According to r2SCAN+rVV10, a surface W atom (bonded to 10 W, and to F of the adsorbate; level with the adsorbate-free surface's top heavy atom; one of 4 alike) beside the adsorbed product of the step MoF6 → MoF5* + F* on bare W(110) (coverage 0.88 per nm²) (remark: the product may have lower forms) has a shortest bond length W-W of 2.70 Å, a longest bond length W-W of 3.31 Å and a bond length W-F (to the adsorbate) of 2.09 Å.